Simulation summary

[DFT (r2SCAN)] a-InGaZnO4 at a low density of 4.75 g/cm³, Ga atom (bonded to 4 O; 3.95 Å from the defect) at an O vacancy (charge +2; the missing O was bonded to 2 In, 1 Ga and 1 Zn; nearest metals Ga at 2.1 Å, In at 2.2 Å, In at 2.7 Å, Zn at 2.9 Å and Ga at 3.1 Å) (remark: such values missed their lab check; a learned potential made the glass; includes a lasting rearrangement of the glass): NQCC C_Q for Ga-71 = -18.2 MHz, EFG asymmetry parameter η = 0.43
[rev-vdW-DF2 on r2SCAN+rVV10 geometries] single Rh adatom on free-standing monolayer h-BN with an H-terminated six-atom ring vacancy (6 rim atoms, one H each) (remark: the same calculation in r2SCAN+rVV10 missed its lab check): E_b at the lowest-energy site, relative to the free atom (positive = bound) = 2.29 eV, relative energy of the permeation transition state (reference: isolated atom) = -1.47 eV, energy relative to an adatom on the pristine sheet at its deepest site = -0.96 eV, energy change from an adatom on the pristine sheet to the transition state for crossing the sheet = -0.14 eV
[unimolecular rate theory on CCSD(T)//PBE0-D3(BJ)] gaseous TaF5, 10 Pa partial pressure, N2 buffer gas at 100 Pa (remark: the same calculation in ωB97M-V missed its lab check on main-group rates; faster routes may be missing): log10 of the upper limit to the total single-step unimolecular decomposition rate in s⁻¹ at 100 °C = -66.4, log10 of the upper limit to the total single-step unimolecular decomposition rate in s⁻¹ at 200 °C = -46.9, log10 of the upper limit to the total single-step unimolecular decomposition rate in s⁻¹ at 300 °C = -35.4, log10 of the upper limit to the total single-step unimolecular decomposition rate in s⁻¹ at 400 °C = -27.5
[RPBE//rev-vdW-DF2] reaction Al(C2H5)(acac)* → Al(acac)* + C2H5* on Al-terminated θ-CuAl2(001), acac: acetylacetonate: activation energy (E_a) relative to the adsorbed reactant state = 1.13 eV
[transition-state theory on r2SCAN+rVV10 (no better than guessing on published processes)] pristine TiN(100) against an amorphous SiO2 surface carrying 4.1 OH groups per nm², initial uptake of tricarbonyl(1,3-cyclohexadiene)ruthenium after the inhibitor butylphosphonic acid (100 Pa; a layer with a one-molecule gap in each cell wherever it stays), precursor pressure at the surface 10 Pa (remark: this method missed its lab check on sticking probabilities; first steps on ideal surfaces, not a film's selectivity; one patch of a glass that a learned potential made; the slab has a lower form; this approach missed its lab check on selectivity; uptake on TiN(100) may be too low): log₁₀ of the uptake-rate ratio of TiN(100) to SiO2 at 150 °C = -27.5, log₁₀ of the uptake-rate ratio of TiN(100) to SiO2 at 250 °C = -22.6, log₁₀ of the uptake-rate ratio of TiN(100) to SiO2 at 350 °C = -19.3
[r2SCAN+rVV10] hydroxylated α-Al2O3(0001) with a bridging OH density of 15.3 nm⁻², band of the bend of OH bonded to two Al (mixed with the Al-O stretch of OH bonded to two Al; the 4th highest in wavenumber of 4 such; one mode per cell) at the reacting site after the step O-H* + O-MoF5* → (O)2MoF4* + HF (earlier: MoF6 binds at O-H and loses F as HF), supercell cross-section 1.4 nm² (remark: such values missed their lab check in r2SCAN+rVV10; the product may have lower forms; less sure, as it couples to atoms that were held): ω_harm = 719 cm^-1
[optB88-vdW//r2SCAN+rVV10] clean TiN(100), MoCl5 adsorbed on a full inhibitor layer of trichloro(propyl)silane (bound by Si(nPr)Cl3 → SiC3H7Cl2* + Cl*; 1.7 per nm²), less one molecule per cell,, simulation cell cross-section 1.78 nm² (remark: not checked against measurements; its electronic state is in doubt): molecular adsorption energy, E(surface + molecule) − E(surface) − E(molecule) = -5.29 eV
[HSE06 ΔSCF on r2SCAN geometries] zircon-type HfO4Si, V_O–V_O complex, charge 0, atom: Hf with 6 O at 2.10 to 2.30 Å, 2.2 Å from the defect (remark: such values missed their lab check, which had only other elements; the frozen core may make Hf's shifts 10 to 20% too large): Hf 4f binding energy shift with respect to the pristine bulk = -1.18 eV
[DFT (r2SCAN)] interstitial Zn in amorphous Si4O5N2, in the 0 charge state, mean over the most stable site of each cell (remark: not checked against measurements; a learned potential made the glass): formation energy with μ_Zn = E(bulk Zn) = 0.59 eV, solution energy relative to a free Zn atom = -0.89 eV
[r2SCAN+rVV10] (010) YF3, top Y atom (originally bonded to 8 F) carrying 3 NMe2 (the surface has 3 F fewer), 1.66 nm^2 surface supercell (remark: a state may be metastable): Bader net atomic charge (NAC) of Y = 2.29 e, net Bader charge of all ligands = -2.01 e, outward displacement Δz of the yttrium atom = 0.55 angstrom, shortest yttrium–surface bond length = 2.46 angstrom, residual coordination number of the Y atom to the surface = 6
[rev-vdW-DF2] Pt(cyclo[CH2CH2CHCHCH2CHCHCH]) adsorbed on Si-terminated PtSi(011) (axes b < a < c): sum of net atomic Bader charges over the adsorbate = -1.15 e, adsorbate-induced work function change, one adsorbate per 1.58 nm² = -0.79 eV, harmonic ν_max of the adsorbate = 3046 cm^-1
[r2SCAN+rVV10] H-terminated Si0.5Ge0.5(100)-(2×1) with one H per dimer atom, reaction Si-H* + Ti(OiPr)4 → Si-Ti(OiPr)3* + iPrOH (ligand exchange on a hydrogen-ended surface), periodic surface cell, 1.22 nm² (remark: one random arrangement of the alloy): d(Ti-Si) of the new bond, product = 2.60 angstrom
[r2SCAN+rVV10] shorted capacitor of (0001)-oriented wurtzite-type Al0.67Sc0.33N with (001)-oriented, SrO-terminated SrNbO3 electrodes, 8 cation planes thick, ordered alloy with zigzag chains of the rarer cation, cubic perovskite SrNbO3 strained to fit the film, abrupt single-domain model, planes counted from the interface that the polarization points away from (remark: not checked against measurements; an electrode reconstructed): polar cation–anion offset (out of plane, cation plane no. 1) = 0.46 angstrom, polar cation–anion offset (out of plane, cation plane no. 2) = 0.38 angstrom, polar cation–anion offset (out of plane, cation plane no. 3) = 0.38 angstrom, polar cation–anion offset (out of plane, cation plane no. 4) = 0.38 angstrom, polar cation–anion offset (out of plane, cation plane no. 5) = 0.38 angstrom, polar cation–anion offset (out of plane, cation plane no. 6) = 0.37 angstrom
[r2SCAN + Landauer transport] Σ11(113) [1-10]-axis symmetric tilt boundary in face-centered cubic rhodium (remark: this method missed its lab check): Sharvin-corrected specific resistance = 0.194 fΩ m², average probability of electron reflection = 31.4 %, Landauer conductance per unit area = 1.618 ×10¹⁵ S/m²
[LDA on r2SCAN+rVV10 geometries] m-HfO2 (001) slab in vacuum (P21/c, 6 cation layers), 1 H2O adsorbed on each surface per 26 Å² cell (remark: not checked against measurements; sensitive to the arrangement of H): size of the vacuum-level shift from one face to the other = 0.00 eV
[PBE0-D3(BJ)/SMD//B3LYP-D4] Si nitride Si-N bond cleavage by F⁻ (Si(NHSiH3)3-NH2 cluster, water as solvent), explicit solvation by 3 further H2O, 1 mol dm⁻³ etchant, by an associative mechanism (remark: this method missed its lab check; in ωB97M-V/SMD it lies below a neighboring minimum, so is no barrier from that side): free energy of the hydrogen-transfer transition state TS2 with respect to the isolated reactants at 25 °C = 39.1 kJ mol⁻¹
[r2SCAN+rVV10//rev-vdW-DF2] AlCl adsorbed on the Ni (111) facet (remark: the same calculation in rev-vdW-DF2 missed its lab check on binding energies): G_ads (harmonic), 10 Pa, 200 °C = -2.13 eV, G_ads (harmonic), 10 Pa, 300 °C = -1.90 eV, G_ads (harmonic), 10 Pa, 400 °C = -1.67 eV
[rev-vdW-DF2 with spin-orbit coupling] a 4-layer stack of MoSe2 in AbA BcB CaC AcA stacking, sites lettered from the bottom, anions in capitals (remark: not checked against measurements): fraction of the CBM probability density in layer 1 from the bottom = 26 %, fraction of the CBM probability density in layer 2 from the bottom = 39 %, fraction of the CBM probability density in layer 3 from the bottom = 25 %, fraction of the CBM probability density in layer 4 from the bottom = 9 %
[DFT (r2SCAN)] NaCl-type AlN with 16.7% Zn and 16.7% Zr substitution on the cation sublattice, unstressed, disorder represented by a single Al32Zn8Zr8N48 quasirandom cell (remark: the same calculation in r2SCAN+rVV10 missed its lab check): E − E_wz = 310.1 meV per formula unit
[DFT (r2SCAN)] bixbyite In2O3 (space group Ia-3), Re_In center, most favourable atomic arrangement for each defect charge (remark: not checked against measurements): relaxation volume (charge state +3, electron reservoir at the VBM) = 1.9 Å^3, trace of the relaxation volume tensor for q = +3, E_F at the CBM = 18.1 Å^3
[scalar-relativistic LDA] free pair of neutral scandium and tungsten atoms, spin treatment: unrestricted, state: lowest found (remark: unlike r2SCAN's): net number of unpaired electrons at 1.6 Å = 3
[DFT (r2SCAN)] La on Al's site in a stack of amorphous Al2O3 between Mo(110) electrodes with 6.2 more O per nm², 2.4 Å from the electrode's outer plane at interface 1, at a site bonded to 5 O, 8.9×10¹³ per cm² (remark: one site in one model; not checked against measurements): formation energy at the electrode's Fermi level (against double hcp La and fcc Al) = 0.47 eV
[harmonic transition-state theory on RPBE//rev-vdW-DF2] dissociation of adsorbed CH3OH into adsorbed CH2OH and H on the Ni/Si-terminated NiSi(111) surface: log10 k_fwd (s⁻¹) at 200 °C = -1.7, log10 k_fwd (s⁻¹) at 300 °C = 0.9, log10 k_fwd (s⁻¹) at 400 °C = 2.7, log₁₀(k_−1/s⁻¹), reverse step, per site with θ = 1 for each reacting adsorbate, T = 300 °C = -2.2, log10 γ at 300 °C, γ = reaction probability per gas-surface collision = -13.9
[hybrid DFT (HSE06)] V_W–H_ad complex (V = vanadium) in free-standing ML 2H-WSe2: charge state with the lowest formation energy at midgap E_F = 0.00 e, most positive thermodynamically stable charge = 0.00 e, minimum stable charge state = -1 e
[PBE0-D3(BJ)//ωB97X-D3(BJ)] the gas-phase dissociative electron attachment e⁻ + 1,3-C4H6 → C2H3⁻ + C2H3, parent molecule: 1,3-butadiene (remark: not checked against measurements): thermochemical reaction threshold ΔE(0 K) = 4.35 eV
[r2SCAN on r2SCAN+rVV10 geometries] hydroxylated α-cristobalite SiO2(101) (single silanols, 4.9 OH/nm²), surface O atom (bonded to Si, and to Hf of the adsorbate; 0.3 Å below the adsorbate-free surface's top heavy atom) beside the adsorbed product of the step Hf-O-H* + SiH3(NiPr2) → Hf-O-SiH3* + HNiPr2 (earlier: HfCl4 binds at O-H and loses Cl as HCl, then H2O replaces the grafted group's Cl with OH, releasing HCl (three times)), 0.61 nm⁻² coverage (remark: the product may have lower forms): ground-state q_Bader(O) = -1.45 e, Bader atomic charge q(O) in the core-hole final state, hole charge counted = -0.82 e
[r2SCAN+rVV10] amorphous Ta2O5 with 4.7 OH per nm², etch step *Ta + *OH + HF(g) → *Ta-F + H2O(g) (HF turning OH into H2O), at a site with one Ta that starts bonded to O at 1.88, O at 1.93, O at 1.98, O at 2.01, O at 2.02 and O at 2.14 Å, 1.27 nm² cell (remark: one patch of a glass that a learned potential made; the saddle covers only a later part of the step; the surface is metastable, as it has a lower form): difference in outward supercell dipole between the transition state and the starting surface (TS minus surface) = -0.23 e Å
[DFT (LDA)] antipolar orthorhombic (Pbca) ZrO2 with Sc on 6.25% of the cation sites and compensating vacancies on 1.56% of the O sites, clamped to the polar phase's (111) plane at +3% biaxial strain, in its own lowest orientation, one quasi-random Zr30Sc2O63 cell (remark: not checked against measurements): calculated E_gap (counting any defect levels) = 3.54 eV
[TASK on r2SCAN geometries] Si (Fd-3m) with In on 1.85% of the Si sites (9.2×10²⁰ cm⁻³), periodic array of neutral dopants, at the undoped r2SCAN lattice, no spin-orbit coupling (remark: not checked against measurements; one dopant per cell can't show mixed charge states): free-hole density normalized to the dopant density (p/N_dop) = 1
[r2SCAN-D4//ωB97X-D3(BJ)] gas-phase ion-pair formation e⁻ + GaMe(NMe2) → Ga(NMe2)⁺ + CH3⁻ + e⁻ (remark: not checked against measurements): thermochemical reaction threshold ΔE(0 K) = 8.56 eV
[transition-state theory on HSE06-D3(BJ)//r2SCAN+rVV10] amorphous Si3N4 functionalized with fluorine at 4.3 atoms/nm² and NH at 4.3 groups/nm², reaction N-H* + SiMe3(NMe2) → N-SiMe3* + HNMe2 (SiMe3(NMe2) = (dimethylamino)trimethylsilane), A = 1.16 nm², P = 10 Pa (remark: not checked against measurements; its edge-sharing tetrahedra may be unusually reactive; one patch of a glass that a learned potential made; the slab has a lower form): k_B T² d ln k_des/dT for the gaseous product at 250 °C = 0.37 eV, log10 k in s⁻¹ for the product desorption step at 250 °C = 12.4
[r2SCAN-D4//PBE0-D3(BJ)] gas-phase reaction TaCl4(O2CH) → TaCl4 + O2CH (remark: not checked against measurements): BDE at 298 K = 378.1 kJ mol⁻¹